DFT results

InZn2AgS4 (I-4, No. 82) by HSE -> calculated minimum direct energy gap 2.10 eV, density 4.51 g/cm^3, energy above the convex hull of competing phases 13 meV per atom
GeNb2O6 (Pbcn, No. 60) by HSE -> calculated minimum direct energy gap 3.26 eV, calculated band gap with SOC 3.21 eV, density 5.21 g/cm^3, energy above the convex hull of competing phases 106 meV per atom
Mo4Lu2O15 (P2_1/c, No. 14) by HSE -> calculated minimum direct energy gap 5.01 eV, density 4.88 g/cm^3, energy above the convex hull of competing phases 21 meV per atom
LaGeSbO6 (P312) by HSE -> calculated minimum direct energy gap 5.80 eV, density 6.00 g/cm^3, energy above the convex hull of competing phases -42 meV per atom
PbRb2O3 (Cmc2_1, No. 36) by HSE06+D3 -> calculated minimum direct energy gap 2.92 eV, density 6.05 g/cm^3, energy above the convex hull of competing phases -41 meV per atom; vs observed: PbRb2O3 (Pnma): density 5.69 g/cm³ (directly measured, not X-ray density)
Ga4Mn12Sr3NaK3As14Te2 (P-3m1, No. 164) by r²SCAN -> calculated minimum direct energy gap 0.28 eV
LS2 (Pbcn, No. 60) by HSE -> calculated minimum direct energy gap 7.40 eV
diamond cubic Si (Fd-3m) by HSE -> calculated minimum direct energy gap 3.31 eV; vs observed: smallest direct gap 3.4 eV (diamond, approximate)
SmAcBe2O5 (Cc) by HSE (remark: 4f levels left out) -> calculated minimum direct energy gap 5.92 eV, calculated band gap with SOC 5.88 eV
NbDy2LiO6 (R3, No. 146) by HSEsol (remark: 4f levels left out) -> calculated minimum direct energy gap 5.70 eV, calculated band gap with SOC 5.55 eV